Simulation summary

FeBiO4 (iron bismuth oxide) [I4_1md, tetragonal], (110) surface, 7.3 Å film
functional: HSE06 hybrid DFT
theoretical VBM–CBM gap: 0.00 eV

Ca-Cu compound Ca4Cu [P-42_1c, tetragonal]
functional: r2SCAN meta-GGA
enthalpy of formation: 0.03 eV/atom

ZrPtSe2Te2 [P-3m1], V substituting for Pt, 1 in 4
functional: HSE06 hybrid DFT
electronic density of states near the Fermi level (within about 0.4 eV): 0.170 states/eV per atom
near-EF spin polarization: -1.75 %
cell spin magnetic moment: 1.115 μ_B
largest on-site spin moment: 1.735 μ_B

BiAsSe [Pnma], (110) surface, 5.2 Å film
functional: mBEEF
theoretical VBM–CBM gap: 1.20 eV

HfZrTaS6 [P312], sheet, 2 layers
functional: HSE12s
work function: 5.29 eV

CsRbIn2O2 [Cm], neutral In vacancy (site 2 of 2), 36-atom cell, from the pure elements
functional: DFT (PBEsol)
energy of formation: 1.24 eV

Hf6TiN7 (hafnium titanium nitride) [I4/mmm, tetragonal], carbon dopant on a nitrogen site (C(N)) (site 3 of 4), 7.14% C
functional: r2SCAN meta-GGA
cell parameter a: 3.184 Å
unit-cell edge length c: 31.52 Å
doped-site bond distance d_avg, averaged over the 6 nearest neighbours: 2.259 Å
atomic volume change ΔΩ/Ω0: 0.532 %

AsP [P2_1/m, monoclinic], free-standing 2D crystal, 4 layers
functional: MS1
electron affinity (EA): 4.33 eV